{"formula": "methylated amorphous SiO2 (a model of SiOCH), with 2.8 Si-CH3 and 1.4 OH per nm²", "case": "reaction [C4H7O2]* + Ru(tmm)(CO)3 → [C4H7O2]Ru(tmm)(CO)2* + CO (Ru(tmm)(CO)3 = tricarbonyl(trimethylenemethane)ruthenium) at a full inhibitor layer of butanoic acid (bound by nPrCOOH + OH* → C4H7O2* + H2O; 0.7 per nm²), 1.45 nm² cell, gas at 10 Pa", "xc": "transition-state theory on rev-vdW-DF2//r²SCAN+rVV10", "remark": "not checked against measurements; an unconfirmed saddle; one patch of a glass that a learned potential made; the slab may have a lower form; with estimated vibrations", "log10 of the net turnover frequency in s⁻¹ at 150 °C, neglecting competing reactions": -18.0, "log10 of the net turnover frequency in s⁻¹ at 250 °C, neglecting competing reactions": -14.7, "log10 of the net turnover frequency in s⁻¹ at 350 °C, neglecting competing reactions": -12.4}
{"formula": "amorphous Ta2O5 surface with an OH density of 4.7 nm⁻²", "case": "reaction C4H9S* + H2 → BuSH + H* at a full inhibitor layer of butanethiol (bound by BuSH + OH* → C4H9S* + H2O; 3.1 per nm²), supercell area 1.27 nm², p_gas = 10 Pa", "xc": "transition-state theory on ωB97M-V//r²SCAN+rVV10", "remark": "r2SCAN+rVV10 missed its lab check on layers' densities and losses; one patch of a glass that a learned potential made; the slab has a lower form", "log10 of the net turnover frequency in s⁻¹ at 150 °C, neglecting competing reactions": -12.4, "log10 of the net turnover frequency in s⁻¹ at 250 °C, neglecting competing reactions": -9.6, "log10 of the net turnover frequency in s⁻¹ at 350 °C, neglecting competing reactions": -7.7, "log10 of the net turnover frequency in s⁻¹ at 450 °C, neglecting competing reactions": -6.3}
{"formula": "bare Co(0001) surface", "case": "reaction Hf(NMe2)4 → Hf(NMe2)3* + NMe2* (Hf(NMe2)4 = tetrakis(dimethylamido)hafnium) at a full inhibitor layer of aniline (bound by aniline → C6H6N* + ½ H2; 2.0 per nm²), supercell area 1.47 nm², p_gas = 10 Pa", "xc": "transition-state theory on rev-vdW-DF2//r²SCAN+rVV10", "remark": "not checked against measurements; the inhibitors move aside, over an unknown barrier; the product can fall back, so it assumes a further step that takes 1 s; with estimated vibrations", "log10 of the net turnover frequency in s⁻¹ at 150 °C, neglecting competing reactions": -13.5, "log10 of the net turnover frequency in s⁻¹ at 250 °C, neglecting competing reactions": -14.4, "log10 of the net turnover frequency in s⁻¹ at 350 °C, neglecting competing reactions": -15.1}
{"formula": "amorphous HfO2 with 6.7 OH per nm²", "case": "reaction HfCp2Me2 → Hf(C5H5)2Me* + Me* (HfCp2Me2 = bis(cyclopentadienyl)dimethylhafnium), 1.19 nm² cell, gas at 10 Pa", "xc": "transition-state theory on ωB97M-V//r²SCAN+rVV10", "remark": "r2SCAN+rVV10 missed its lab check on sticking probabilities; a lower path may exist; one patch of a glass that a learned potential made; the product can fall back, so it assumes a further step that takes 1 s; with estimated vibrations", "log10 of the net turnover frequency in s⁻¹ at 150 °C, neglecting competing reactions": -4.3, "log10 of the net turnover frequency in s⁻¹ at 250 °C, neglecting competing reactions": -4.9, "log10 of the net turnover frequency in s⁻¹ at 350 °C, neglecting competing reactions": -6.6, "log10 of the net turnover frequency in s⁻¹ at 450 °C, neglecting competing reactions": -7.9}
{"formula": "amorphous Si3N4 surface with 4.3 NH2 nm⁻² and 4.3 NH nm⁻²", "case": "reaction N-H* + Hf(MeCp)2Me(OMe) → N-Hf(MeCp)2Me* + MeOH (Hf(MeCp)2Me(OMe) = methoxo(methyl)bis(methylcyclopentadienyl)hafnium) at a full inhibitor layer of acetylacetone (enol) (bound by Hacac + NH2* → C5H7O2* + NH3; 3.4 per nm²), less one molecule per cell,, supercell area 1.16 nm², p_gas = 10 Pa", "xc": "transition-state theory on ωB97M-V//r²SCAN+rVV10", "remark": "not checked against measurements; a higher saddle may lie on the way; a spectator ligand has slipped on or left its metal; its edge-sharing tetrahedra may be unusually reactive; one patch of a glass that a learned potential made; the slab has a lower form; with estimated vibrations", "log10 of the net turnover frequency in s⁻¹ at 150 °C, neglecting competing reactions": -32.2, "log10 of the net turnover frequency in s⁻¹ at 250 °C, neglecting competing reactions": -27.0, "log10 of the net turnover frequency in s⁻¹ at 350 °C, neglecting competing reactions": -23.5}
{"formula": "amorphous Al2O3 with 7.2 OH per nm²", "case": "reaction [C8H17S]* + MoCl5 → Cl* + [C8H17S]MoCl4 at a full inhibitor layer of 1-octanethiol (bound by OctSH + OH* → C8H17S* + H2O; 4.5 per nm²), less one molecule per cell,, 1.11 nm² cell, gas at 10 Pa", "xc": "transition-state theory on r²SCAN+rVV10", "remark": "not checked against measurements; from a constrained structure, not a true saddle; in the adsorbed product the ligand only bridges to the surface; one patch of a glass that a learned potential made; the slab has a lower form; the true top may be higher; with estimated vibrations", "log10 of the net turnover frequency in s⁻¹ at 250 °C, neglecting competing reactions": 3.3, "log10 of the net turnover frequency in s⁻¹ at 400 °C, neglecting competing reactions": 2.1, "log10 of the net turnover frequency in s⁻¹ at 550 °C, neglecting competing reactions": 1.3}
{"formula": "bare Ru(0001) surface", "case": "reaction Hf(OtBu)4 → C16H35HfO4* + H* (by C-H scission; Hf(OtBu)4 = tetrakis(tert-butoxo)hafnium) at a full inhibitor layer of bis(dimethylamino)dimethylsilane (bound by SiMe2(NMe2)2 → SiC6H17N2* + ½ H2; 1.9 per nm²), supercell area 1.57 nm², p_gas = 10 Pa", "xc": "transition-state theory on optB88-vdW//r²SCAN+rVV10", "remark": "not checked against measurements; assumes that the H is carried off; the inhibitors move aside, over an unknown barrier; with estimated vibrations", "log10 of the net turnover frequency in s⁻¹ at 150 °C, neglecting competing reactions": -15.0, "log10 of the net turnover frequency in s⁻¹ at 250 °C, neglecting competing reactions": -13.3, "log10 of the net turnover frequency in s⁻¹ at 350 °C, neglecting competing reactions": -12.0}
{"formula": "clean TiN (100) facet", "case": "reaction [C4H9O3P]H* + HfCl4 → [C4H9O3P]HfCl3* + HCl at a full inhibitor layer of butylphosphonic acid (bound by BuPO3H2 → PC4H10O3* + ½ H2; 5.6 per nm²), less one molecule per cell,, supercell area 1.78 nm², p_gas = 10 Pa", "xc": "transition-state theory on rev-vdW-DF2//r²SCAN+rVV10", "remark": "not checked against measurements; an unconfirmed saddle; the separated products may be too high; with estimated vibrations", "log10 of the net turnover frequency in s⁻¹ at 150 °C, neglecting competing reactions": -19.4, "log10 of the net turnover frequency in s⁻¹ at 250 °C, neglecting competing reactions": -15.9, "log10 of the net turnover frequency in s⁻¹ at 350 °C, neglecting competing reactions": -13.5}
{"formula": "bare C54-TiSi2(001)", "case": "reaction SiMe2(NMe2)2 → SiMe2(NMe2)* + NMe2* (with further changes of bonds; SiMe2(NMe2)2 = bis(dimethylamino)dimethylsilane), 1.57 nm² cell, gas at 10 Pa", "xc": "transition-state theory on rev-vdW-DF2//r²SCAN+rVV10", "remark": "this method missed its lab check on sticking probabilities; a lower path may exist; other bonds change too; the product can fall back, so it assumes a further step that takes 1 s; the slab has a lower form", "log10 of the net turnover frequency in s⁻¹ at 150 °C, neglecting competing reactions": 4.2, "log10 of the net turnover frequency in s⁻¹ at 250 °C, neglecting competing reactions": 1.8, "log10 of the net turnover frequency in s⁻¹ at 350 °C, neglecting competing reactions": -0.9, "log10 of the net turnover frequency in s⁻¹ at 450 °C, neglecting competing reactions": -2.9}
{"formula": "bare Cu(111) surface", "case": "reaction RuO4 → RuO3* + O*, supercell area 0.88 nm², p_gas = 10 Pa", "xc": "transition-state theory on r²SCAN+rVV10", "remark": "this method missed its lab check on sticking probabilities; a higher saddle may lie on the way; the product can fall back, so it assumes a further step that takes 1 s", "log10 of the net turnover frequency in s⁻¹ at 150 °C, neglecting competing reactions": -3.0, "log10 of the net turnover frequency in s⁻¹ at 250 °C, neglecting competing reactions": -2.3, "log10 of the net turnover frequency in s⁻¹ at 350 °C, neglecting competing reactions": -1.9, "log10 of the net turnover frequency in s⁻¹ at 450 °C, neglecting competing reactions": -1.5}
{"formula": "Cu2O(100) with 5.6 bridging OH per nm² (a model of copper's native oxide)", "case": "reaction [C2H5O]* + HfCl4 → Cl* + [C2H5O]HfCl3 at a full inhibitor layer of ethanol (bound by EtOH + OH* → C2H5O* + H2O; 5.6 per nm²), less one molecule per cell,, 1.43 nm² cell, gas at 10 Pa", "xc": "transition-state theory on HSE06-D3(BJ)//r²SCAN+rVV10", "remark": "not checked against measurements; from a constrained structure, not a true saddle; in the adsorbed product the ligand only bridges to the surface; other bonds change too; with estimated vibrations", "log10 of the net turnover frequency in s⁻¹ at 150 °C, neglecting competing reactions": 0.7, "log10 of the net turnover frequency in s⁻¹ at 250 °C, neglecting competing reactions": 0.6, "log10 of the net turnover frequency in s⁻¹ at 350 °C, neglecting competing reactions": 0.5}
{"formula": "amorphous MoO3 with 4.1 OH per nm² (a model of molybdenum's native oxide)", "case": "reaction O-[C3H9Si]* + MoO2Cl2 → O-MoOCl2(O[C3H9Si])* at a full inhibitor layer of (dimethylamino)trimethylsilane (bound by SiMe3(NMe2) + H* → SiC3H9* + C2H7N; 2.7 per nm²), less one molecule per cell,, 1.46 nm² cell, gas at 10 Pa", "xc": "transition-state theory on rev-vdW-DF2//r²SCAN+rVV10", "remark": "not checked against measurements; from a constrained structure, not a true saddle; one patch of a glass that a learned potential made; the product can fall back, so it assumes a further step that takes 1 s; with estimated vibrations", "log10 of the net turnover frequency in s⁻¹ at 250 °C, neglecting competing reactions": -16.2, "log10 of the net turnover frequency in s⁻¹ at 400 °C, neglecting competing reactions": -14.7, "log10 of the net turnover frequency in s⁻¹ at 550 °C, neglecting competing reactions": -14.6}